DFT results

LDA run on Sr2Ga2O5 (space group Immm, orthorhombic) finished: mean electron effective mass = 0.46 m_e
r2SCAN+rVV10 run on Bi3SbS3Te3 (space group Pm, monoclinic) finished: mean electron effective mass = 0.20 m_e
PBEsol run on LiNbO3-type magnesium titanate, (0001) biaxial strain, ε = +2% (remark: doubtful) finished: mean electron effective mass = 1.89 m_e
HSE06+D3 run on ZrS3 (space group P21/m), -2.25% uniaxial strain along [001], other dimensions held finished: mean electron effective mass = 0.74 m_e
r2SCAN run on LaLu2TaO7 (space group Cmcm, orthorhombic) (remark: doubtful) finished: mean electron effective mass = 1.14 m_e
r2SCAN run on CsGeO6Cl (space group P312, trigonal), under uniaxial strain of +0.8% in the [11-20] direction finished: mean electron effective mass = 0.75 m_e
BLYP run on ordered OsSbTe0.5S0.5 (space group P-1, triclinic), under uniaxial strain of -3.6% in the [010] direction finished: mean electron effective mass = 0.47 m_e
TASK run on Rb2I3Br (space group C2/m), on the lattice of K2I3Br (remark: doubtful) finished: mean electron effective mass = 1.37 m_e
r2SCAN+rVV10 run on LiCdBN2 (space group I-4m2, tetragonal), cell parameters taken from LiMgBN2 finished: mean electron effective mass = 0.47 m_e
TASK run on CaPb2Te3 (space group Immm, orthorhombic), cell parameters taken from CaSn2Te3 (remark: doubtful) finished: mean electron effective mass = 0.17 m_e
GLLB-SC run on ZnBH5 (space group C2/c, monoclinic) finished: mean electron effective mass = 0.56 m_e
HSE06 run on ordered In0.8Al0.2As0.6Sb0.4 (space group Imm2, orthorhombic) finished: mean electron effective mass = 0.04 m_e
M06-SX run on Ac2SeTeF2 (space group P-3m1, trigonal) finished: mean electron effective mass = 0.31 m_e
PBEsol+D3(BJ) run on Sr2AuSbO6 (space group C2/m, monoclinic) finished: mean electron effective mass = 3.79 m_e
HSE06+D3 run on FeNb2S6 (space group Cm), +1.6% uniaxial strain along [010], other dimensions held (remark: doubtful) finished: mean electron effective mass = 0.99 m_e
HSE06+D3(BJ) run on C16H6S6 (space group C2/c, monoclinic) finished: mean electron effective mass = 2.95 m_e
rev-vdW-DF2 run on PbAs2O2F8 (space group P-1, triclinic) finished: mean electron effective mass = 1.15 m_e
PBEsol run on ordered YAgHf0.5Zr0.5S4 (space group C2/m, monoclinic) finished: mean electron effective mass = 0.32 m_e
WC run on Ag3CuAl4Te8 (space group P-4) finished: mean electron effective mass = 0.11 m_e
PBEsol run on CaCdPH (space group P6_3mc, hexagonal), +2% biaxial strain in (0001), no Poisson relaxation finished: mean electron effective mass = 0.46 m_e
PBEsol run on HfTi2Pt4Sb4 (space group Ama2, orthorhombic) finished: mean electron effective mass = 0.58 m_e
TASK run on benzene chromium tricarbonyl (space group P2_1/m, monoclinic) finished: mean electron effective mass = 3.84 m_e
mTASK run on Cs2InSb (space group P2_1/m, monoclinic), under uniaxial strain of +1% in the [010] direction finished: mean electron effective mass = 1.16 m_e
AM05 run on Ga2F3 (space group C2/m, monoclinic) finished: mean electron effective mass = 0.73 m_e